DFT results

- Nb3VGa2C2 [P3m1]: r²SCAN logarithmic volume derivative of the magnetic moment 18.6, bulk modulus −V(∂P/∂V) 183 GPa
- orthorhombic TaNiRuPd [Pmmm, orthorhombic]: r²SCAN logarithmic volume derivative of the magnetic moment 3.71, bulk modulus −V(∂P/∂V) 250 GPa
- rhombohedral MgMnCr$_2$Se$_6$ [R3, rhombohedral]: r²SCAN logarithmic volume derivative of the magnetic moment 0.72, bulk modulus −V(∂P/∂V) 73.2 GPa
- monoclinic MnAu$_3$Zn [P2$_1$/m, monoclinic]: r²SCAN logarithmic volume derivative of the magnetic moment 0.32, bulk modulus −V(∂P/∂V) 129 GPa
- monoclinic Y$_2$Co$_3$Si$_5$ [C2/c, monoclinic]: r²SCAN logarithmic volume derivative of the magnetic moment 4.16, bulk modulus −V(∂P/∂V) 147 GPa
- orthorhombic La$_4$RhCu$_3$ [Pmm2, orthorhombic]: r²SCAN logarithmic volume derivative of the magnetic moment 0.60, bulk modulus −V(∂P/∂V) 56.5 GPa
- tetragonal Nb$_5$Cr$_4$Ru [P4/mmm, tetragonal]: r²SCAN logarithmic volume derivative of the magnetic moment 5.22, bulk modulus −V(∂P/∂V) 197 GPa
- La2RhPt3Ge4 [P-4m2]: r²SCAN logarithmic volume derivative of the magnetic moment 2.55, bulk modulus −V(∂P/∂V) 138 GPa
- monoclinic VTeF$_2$ [P2/c, monoclinic]: r²SCAN+U+rVV10 logarithmic volume derivative of the magnetic moment 0.06, bulk modulus −V(∂P/∂V) 24.8 GPa
- orthorhombic Ca$_2$RhO$_4$ [Pbam, orthorhombic]: r²SCAN logarithmic volume derivative of the magnetic moment 0.04, bulk modulus −V(∂P/∂V) 133 GPa
- cubic MnPtSb [F$\bar{4}$3m, cubic]: r²SCAN logarithmic volume derivative of the magnetic moment 0.33, bulk modulus −V(∂P/∂V) 118 GPa
- monoclinic Cr$_3$Al$_8$ [C2/m, monoclinic]: r²SCAN logarithmic volume derivative of the magnetic moment 1.30, bulk modulus −V(∂P/∂V) 97.0 GPa
- monoclinic PtNb$_8$S$_{20}$ [C2/m, monoclinic]: r²SCAN+rVV10 logarithmic volume derivative of the magnetic moment 1.56, bulk modulus −V(∂P/∂V) 34.2 GPa
- Cu2MnAlSe4 [I-4]: r²SCAN logarithmic volume derivative of the magnetic moment 0.50, bulk modulus −V(∂P/∂V) 65.6 GPa
- NiCr(PO4)2 [P21/m]: r²SCAN+U logarithmic volume derivative of the magnetic moment -0.14, bulk modulus −V(∂P/∂V) 56.4 GPa
- tetragonal VWSn [I4/mmm, tetragonal]: r²SCAN logarithmic volume derivative of the magnetic moment 2.58, bulk modulus −V(∂P/∂V) 151 GPa
- cubic MgCo$_6$GaC$_2$ [Fm$\bar{3}$m, cubic]: r²SCAN logarithmic volume derivative of the magnetic moment 1.42, bulk modulus −V(∂P/∂V) 205 GPa
- orthorhombic HfFe$_5$B$_2$ [Immm, orthorhombic]: r²SCAN logarithmic volume derivative of the magnetic moment 0.84, bulk modulus −V(∂P/∂V) 206 GPa
- cubic Sr$_2$Ir$_2$O$_7$ [Fd$\bar{3}$m, cubic]: r²SCAN logarithmic volume derivative of the magnetic moment 0.95, bulk modulus −V(∂P/∂V) 173 GPa
- monoclinic Y$_8$In$_2$Ga [C2/m, monoclinic]: r²SCAN logarithmic volume derivative of the magnetic moment 11.1, bulk modulus −V(∂P/∂V) 45.8 GPa
- cubic CoIrCuSi [F$\bar{4}$3m, cubic]: r²SCAN logarithmic volume derivative of the magnetic moment 1.99, bulk modulus −V(∂P/∂V) 228 GPa
- orthorhombic Sc$_7$Au$_2$S$_2$ [Imm2, orthorhombic]: r²SCAN logarithmic volume derivative of the magnetic moment -0.20, bulk modulus −V(∂P/∂V) 88.6 GPa
- trigonal SrLaIrO$_6$ [P$\bar{3}$1c, trigonal]: r²SCAN logarithmic volume derivative of the magnetic moment 0.02, bulk modulus −V(∂P/∂V) 55.5 GPa
- cubic TiCoNiSn [F$\bar{4}$3m, cubic]: r²SCAN logarithmic volume derivative of the magnetic moment 1.09, bulk modulus −V(∂P/∂V) 162 GPa